First-principles data

According to DD-PBE0 on HSE06 geometries, interstitial N in alpha-Al2O3 (R-3c) (charge +1, spin 1, about C1 symmetry, nucleus: N with 1 O at 1.26 Å and 2 Al at 1.90 to 2.15 Å, part of the defect and with the most spin) (remark: a lower, rearranged state exists; the ground state is unsure) has a ¹⁴N Fermi contact hyperfine constant of 21.4 MHz, a ¹⁴N dipolar HFCC A_dip (A∥ = A_iso + 2A_dip) of -18.1 MHz, a ¹⁴N nuclear quadrupole coupling constant of 2.37 MHz and a Voronoi atomic spin population ρ of 1.163 electrons.

At the DD-PBE0 on HSE06 geometries level, the N-H pair (N_i–H_i) in AlN (aluminum nitride) (charge +1, spin 1/2, about C1 symmetry, nucleus: N with 1 N at 1.34 Å and 2 Al at 1.85 to 1.86 Å, part of the defect and with the most spin) shows a ¹⁴N Fermi contact hyperfine constant of 23.0 MHz, a ¹⁴N dipolar HFCC A_dip (A∥ = A_iso + 2A_dip) of 34.0 MHz, a ¹⁴N nuclear quadrupole coupling constant of -4.96 MHz and a Voronoi atomic spin population ρ of 0.636 electrons.

According to r2SCAN on HSE06 geometries, the Cu-N pair (Cu_i–N_O) in low quartz (silica) (charge +1, spin 1/2, about C1 symmetry, nucleus: N with 2 Si at 1.68 Å and 1 Cu at 1.82 Å, part of the defect, 1.82 Å from the atom with the most spin) (remark: in a test radical the isotropic part was over 25% off the all-electron value) has a ¹⁴N Fermi contact hyperfine constant of 13.8 MHz and a ¹⁴N dipolar HFCC A_dip (A∥ = A_iso + 2A_dip) of 13.8 MHz.

According to r2SCAN on HSE06 geometries, N on Si's site next to Zn on Si's site in diamond cubic Si (Fd-3m) (charge 0, spin 1/2, about Cs symmetry, nucleus: N with 3 Si at 1.90 Å, part of the defect, 4.1 Å from the atom with the most spin) (remark: in a test radical the isotropic part was over 25% off the all-electron value) has a ¹⁴N Fermi contact hyperfine constant of 0.29 MHz and a ¹⁴N dipolar HFCC A_dip (A∥ = A_iso + 2A_dip) of 0.45 MHz.

At the r2SCAN on HSE06 geometries level, the H-H pair (H_i–H_i) in h-boron nitride (at the measured lattice, charge +1, spin 1/2, about Cs symmetry, nucleus: N with 1 H at 1.03 Å and 3 B at 1.52 to 1.56 Å, 2.28 Å from the atom with the most spin) (remark: this charge is never the stable one; in a test radical the isotropic part was over 25% off the all-electron value) shows a ¹⁴N Fermi contact hyperfine constant of 18.5 MHz and a ¹⁴N dipolar HFCC A_dip (A∥ = A_iso + 2A_dip) of 1.52 MHz.

According to hybrid DFT (HSE06), a Pt atom occupying a Si lattice site (Pt_Si) in beta-silicon nitride (charge +1, spin 1/2, about Cs symmetry, nucleus: N with 2 Si at 1.76 Å and 1 Pt at 2.00 Å, 2.0 Å from the atom with the most spin) has a ¹⁴N Fermi contact hyperfine constant of 2.65 MHz, a ¹⁴N dipolar HFCC A_dip (A∥ = A_iso + 2A_dip) of 5.66 MHz, a ¹⁴N nuclear quadrupole coupling constant of 4.09 MHz, a η_EFG of 0.89, a Voronoi atomic spin population ρ of 0.094 electrons and a s-orbital spin population in the atom's PAW sphere of 0.002 electrons.

At the r2SCAN on HSE06 geometries level, Na on Ga's site in wurtzite GaN (P63mc) (charge +1, spin 3/2, about C3v symmetry, nucleus: N with 3 Ga at 1.94 to 1.96 Å and 1 Na at 2.23 Å, with the most spin, mean of 3 alike) (remark: in a test radical the isotropic part was over 25% off the all-electron value) shows a ¹⁴N Fermi contact hyperfine constant of 14.5 MHz and a ¹⁴N dipolar HFCC A_dip (A∥ = A_iso + 2A_dip) of 10.5 MHz.

According to hybrid DFT (HSE06), a N atom occupying an O lattice site (N_O) in monoclinic hafnia (P21/c, no. 14) (charge +2, spin 1/2, on the O site with 3 Hf at a mean 2.08 Å, about C1 symmetry, nucleus: N with 1 O at 1.39 Å and 2 Hf at 2.14 to 2.24 Å, part of the defect and with the most spin) has a ¹⁴N Fermi contact hyperfine constant of 33.9 MHz, a ¹⁴N dipolar HFCC A_dip (A∥ = A_iso + 2A_dip) of 40.4 MHz, a ¹⁴N nuclear quadrupole coupling constant of -7.11 MHz, a η_EFG of 0.52, a Voronoi atomic spin population ρ of 0.784 electrons and a s-orbital spin population in the atom's PAW sphere of 0.022 electrons.